crystal & system & functional & maximum Hirshfeld spin on an individual OCH₃ fragment & Hirshfeld spin population on the aqua ligand \\
\hline
gaseous Zr(OMe)4(OH2)⁺ & doublet, cation of: aquatetramethoxozirconium & ωB97X-D3(BJ) & 0.95 & 0.0 \\
gaseous Ti(OMe)4(OH2)⁺ & doublet, cation of: aquatetramethoxotitanium & ωB97X-D3(BJ) & 0.94 & 0.0 \\